DFT results

Crystal & Symmetry & Case & Functional & Share of the lattice thermal conductivity that is tunnelling between modes at 300 K by the Boltzmann equation in a learned potential [%] & Share of the heat-carrying phonons' scattering that is by four-phonon collisions at 300 K by the Boltzmann equation in a learned potential [%] & Free path beyond which half of the heat is carried at 300 K by the Boltzmann equation in a learned potential [nm] & Lattice thermal conductivity along a at 300 K by the Boltzmann equation in a learned potential [W/(m K)] & Lattice thermal conductivity along b at 300 K by the Boltzmann equation in a learned potential [W/(m K)] & Lattice thermal conductivity along c at 300 K by the Boltzmann equation in a learned potential [W/(m K)] \\
\hline
hexagonal MgTe & P63mc & temperature: 300 & Boltzmann equation in PET-MAD, on a structure that the potential relaxed and DFT didn't & 0.28 & 20.4 & 142.0 & 12.81 & 12.81 & 16.38 \\
monoclinic GeOsS & P21/c & temperature: 300, grain: 20 & Boltzmann equation in PET-MAD, on a structure that the potential relaxed and DFT didn't & 0.58 & 2.5 & 102.0 & 17.71 & 23.98 & 17.84 \\
CaMg2WN4 & P3121 & temperature: 300 & Boltzmann equation in PET-MAD, on a structure that the potential relaxed and DFT didn't & 18.46 & 5.5 & 31.9 & 2.61 & 2.61 & 3.41 \\
trigonal Ga3In4N7 & P31 & temperature: 300 & Boltzmann equation in PET-MAD, on a structure that the potential relaxed and DFT didn't & 2.21 & 3.1 & 256.0 & 22.95 & 22.95 & 32.07 \\
orthorhombic Al4CdSb4Te & Imm2 & temperature: 300 & Boltzmann equation in PET-MAD, on a structure that the potential relaxed and DFT didn't & 0.96 & 16.1 & 61.1 & 7.98 & 7.82 & 3.79 \\
cubic Cu3TaTe4 & P-43m & temperature: 300 & Boltzmann equation in PET-MAD, on a structure that the potential relaxed and DFT didn't & 1.02 & 17.1 & 112.2 & 5.80 & 5.80 & 5.80 \\
tetragonal CuGaHgTe4Zn & I-4 & temperature: 300 & Boltzmann equation in PET-MAD, on a structure that the potential relaxed and DFT didn't & 2.43 & 18.5 & 99.7 & 2.69 & 2.69 & 2.52 \\
tetragonal HgIn2Te4 & P-42c & temperature: 300 & Boltzmann equation in PET-MAD, on a structure that the potential relaxed and DFT didn't & 3.71 & 15.4 & 68.8 & 1.82 & 1.82 & 1.78 \\
rhombohedral LaO2P2YZn2 & R3m & temperature: 300 & Boltzmann equation in PET-MAD, on a structure that the potential relaxed and DFT didn't & 2.53 & 6.6 & 49.3 & 8.00 & 8.00 & 3.62 \\
orthorhombic BaMgNd2O5 & Immm & temperature: 300 & Boltzmann equation in PET-OMat, on a structure that the potential relaxed and DFT didn't & 19.23 & 18.9 & 3.0 & 3.25 & 2.22 & 1.72 \\
orthorhombic GeN2Zn & Pna21 & temperature: 300 & Boltzmann equation in PET-MAD, on a structure that the potential relaxed and DFT didn't & 0.37 & 3.7 & 453.9 & 67.72 & 63.80 & 70.44 \\
tetragonal CuGaHg2Te4 & I-42m & temperature: 300 & Boltzmann equation in PET-MAD, on a structure that the potential relaxed and DFT didn't & 5.03 & 27.1 & 30.1 & 1.73 & 1.73 & 1.12 \\
orthorhombic BaCu2O4 & Fmmm & temperature: 300 & Boltzmann equation in PET-MAD, on a structure that the potential relaxed and DFT didn't & 5.61 & 12.7 & 9.4 & 2.98 & 2.26 & 17.11 \\
cubic Cs4Ga13Sb17Zn4 & F-43m & temperature: 300 & Boltzmann equation in PET-MAD, on a structure that the potential relaxed and DFT didn't & 4.44 & 4.8 & 137.8 & 3.61 & 3.61 & 3.61 \\
MgBeCo4O8 & F-43m & temperature: 300 & Boltzmann equation in PET-MAD, on a structure that the potential relaxed and DFT didn't & 1.25 & 2.5 & 57.0 & 28.52 & 28.52 & 28.52 \\
Cu2MgF6 & P21/c & temperature: 300 & Boltzmann equation in PET-MAD, on a structure that the potential relaxed and DFT didn't & 21.53 & 11.5 & 10.2 & 3.33 & 3.30 & 2.95 \\